{"compound": "Ir2NbPt", "space_group": "P4/mmm", "method": "r2SCAN", "reflectance (450 nm) [%]": 65, "reflectance (550 nm) [%]": 63, "reflectance (633 nm) [%]": 62, "reflectance (650 nm) [%]": 62}
{"compound": "CaIn6Pt4", "space_group": "P-6m2", "method": "r2SCAN", "reflectance (450 nm) [%]": 49, "reflectance (550 nm) [%]": 66, "reflectance (633 nm) [%]": 71, "reflectance (650 nm) [%]": 71}
{"compound": "Tb5Si3C", "space_group": "P63/mcm", "method": "r2SCAN", "reflectance (450 nm) [%]": 43, "reflectance (550 nm) [%]": 48, "reflectance (633 nm) [%]": 42, "reflectance (650 nm) [%]": 42}
{"compound": "MgRh2Zn2", "space_group": "P4/mbm", "method": "r2SCAN", "reflectance (450 nm) [%]": 52, "reflectance (550 nm) [%]": 56, "reflectance (633 nm) [%]": 57, "reflectance (650 nm) [%]": 57}